{"compound": "magnesium sulphide (MgS)", "space_group": "No. 216", "system": "(210) face, top layer a half-occupied layer of Mg, then S, from the bulk band edges", "method": "HSE06", "conduction band minimum below the vacuum level [eV]": 2.58}
{"compound": "BaAs2O6", "space_group": "C2/c", "system": "(010) surface, ending in 2 O over As, from the bulk band edges", "method": "r²SCAN", "conduction band minimum below the vacuum level [eV]": 4.45}
{"compound": "CuBS2", "space_group": "No. 4", "system": "(001) face, top layer CuS, then B, from the bulk band edges", "method": "HSE06", "conduction band minimum below the vacuum level [eV]": 3.95}
{"compound": "Sr3AsN", "space_group": "No. 62", "system": "(121) face, top layer Sr (out of 4 Sr), then 3 Sr (out of 4 Sr) and Sr, from the bulk band edges", "method": "HSE06", "conduction band minimum below the vacuum level [eV]": 0.17}
{"compound": "Co2TeO3F2", "space_group": "No. 62", "system": "(010) face, top layer a half-occupied layer of TeO, then O, from the bulk band edges", "method": "r²SCAN+U", "conduction band minimum below the vacuum level [eV]": 2.27}
{"compound": "Sn2ZnO5", "space_group": "No. 63", "system": "(001) face, top layer ZnO, then O, from the bulk band edges", "method": "HSE06", "conduction band minimum below the vacuum level [eV]": 3.87}
{"compound": "MoV2HfO6", "space_group": "No. 146", "system": "(11-20) face, top layer O, then O, O and HfV2Mo, from the bulk band edges", "method": "HSE06", "conduction band minimum below the vacuum level [eV]": 3.10}
{"compound": "monoclinic cerium niobate", "system": "(11-1) face, top layer O, then Nb, from the bulk band edges", "method": "r²SCAN+U", "conduction band minimum below the vacuum level [eV]": 4.31}
{"compound": "RhAsO4", "space_group": "No. 109", "system": "(101) face, top layer a half-occupied layer of As, then O, from the bulk band edges", "method": "HSE06", "conduction band minimum below the vacuum level [eV]": 6.13}
{"compound": "Ba3Sr3As2P4", "space_group": "P-62m", "system": "(10-10) surface, ending in Ba over 2 P, from the bulk band edges", "method": "r²SCAN+rVV10", "conduction band minimum below the vacuum level [eV]": 1.95}
{"compound": "gold monoiodide (AuI)", "space_group": "No. 138", "system": "(001) face, top layer I, then 2 Au, from the bulk band edges", "method": "r²SCAN+rVV10", "conduction band minimum below the vacuum level [eV]": 3.39}
{"compound": "CdZn3Se4", "space_group": "Amm2", "system": "(010) surface, ending in CdZnSe2 over Se, from the bulk band edges", "method": "HSE06", "conduction band minimum below the vacuum level [eV]": 4.09}
{"compound": "AuSeO3", "space_group": "P-1", "system": "(010) surface, ending in Se over O, from the bulk band edges", "method": "HSE06", "conduction band minimum below the vacuum level [eV]": 4.40}
{"compound": "CdCu2SiTe2Se2", "space_group": "No. 42", "system": "(111) face, top layer a half-occupied layer of Cd, then Te, from the bulk band edges", "method": "HSE06", "conduction band minimum below the vacuum level [eV]": 3.63}
{"compound": "SnCdAsP", "space_group": "No. 24", "system": "(001) face, top layer a half-occupied layer of As, then Sn, from the bulk band edges", "method": "r²SCAN+rVV10", "conduction band minimum below the vacuum level [eV]": 4.77}
{"compound": "Na2CuV2O4F6·2H2O", "space_group": "No. 14", "system": "(21-1) face, top layer O2F2, then OFH, from the bulk band edges", "method": "r²SCAN", "conduction band minimum below the vacuum level [eV]": 5.42}
{"compound": "W3TeO12", "space_group": "No. 1", "system": "(100) face, top layer 2 O, then O and WTe, from the bulk band edges", "method": "r²SCAN", "conduction band minimum below the vacuum level [eV]": 7.24}
{"compound": "TiBi2O5", "space_group": "No. 62", "system": "(100) face, top layer O, then O and Bi, from the bulk band edges", "method": "r²SCAN", "conduction band minimum below the vacuum level [eV]": 3.30}
{"compound": "LuAP (LuAlO3)", "space_group": "No. 74", "system": "(130) face, top layer a half-occupied layer of LuO, then O, from the bulk band edges", "method": "r²SCAN", "conduction band minimum below the vacuum level [eV]": 0.95}
{"compound": "BiSrSe2F", "space_group": "No. 129", "system": "(001) face, top layer Se, then Bi, from the bulk band edges", "method": "HSE06", "conduction band minimum below the vacuum level [eV]": 4.72}
{"compound": "Ru2MgO6", "space_group": "No. 136", "system": "(110) face, top layer 2 O, then O, from the bulk band edges", "method": "r²SCAN", "conduction band minimum below the vacuum level [eV]": 6.40}
{"compound": "Ga2Ge2O7", "space_group": "No. 14", "system": "(001) face, top layer a half-occupied layer of O, then O, from the bulk band edges", "method": "HSE06", "conduction band minimum below the vacuum level [eV]": 5.35}
{"compound": "In2Bi4S9", "space_group": "No. 165", "system": "(0001) face, top layer In, then 3 S, from the bulk band edges", "method": "r²SCAN+rVV10", "conduction band minimum below the vacuum level [eV]": 5.46}
{"compound": "Sr3Si2As4", "space_group": "No. 15", "system": "(010) face, top layer Sr, then SrAs2, from the bulk band edges", "method": "r²SCAN+rVV10", "conduction band minimum below the vacuum level [eV]": 2.68}
{"compound": "Cd2OS", "space_group": "No. 8", "system": "(30-1) face, top layer Cd, then CdO2S2, from the bulk band edges", "method": "HSE06", "conduction band minimum below the vacuum level [eV]": 5.07}
{"compound": "C12H10Cl3N2Sb", "space_group": "No. 2", "system": "(001) face, top layer Cl, then H2Cl, from the bulk band edges", "method": "r²SCAN+rVV10", "conduction band minimum below the vacuum level [eV]": 4.21}
{"compound": "weberite-type TaLa3O7", "system": "(110) face, top layer a half-occupied layer of O, then O, from the bulk band edges", "method": "r²SCAN", "conduction band minimum below the vacuum level [eV]": 1.69}
{"compound": "magnesium niobate (MgNb2O6)", "space_group": "No. 136", "system": "(100) face, top layer 3 O, then MgNb2, from the bulk band edges", "method": "r²SCAN", "conduction band minimum below the vacuum level [eV]": 5.35}
{"compound": "orthorhombic SrSnO3", "space_group": "Pnma", "system": "(010) surface, ending in O over Sn, from the bulk band edges", "method": "HSE06", "conduction band minimum below the vacuum level [eV]": 3.35}
{"compound": "YCuO3", "space_group": "Pbcm", "system": "(111) surface, ending in O over CuO2, from the bulk band edges", "method": "HSE06", "conduction band minimum below the vacuum level [eV]": 4.72}
{"compound": "Zn3P2S8", "space_group": "P-4n2", "system": "(111) surface, ending in 4 S over 3 Zn, from the bulk band edges", "method": "HSE06", "conduction band minimum below the vacuum level [eV]": 3.26}
{"compound": "Cu4CaSr3O8", "space_group": "No. 47", "system": "(001) face, top layer CuO, then SrO, CuO and CaO, from the bulk band edges", "method": "HSE06", "conduction band minimum below the vacuum level [eV]": 4.16}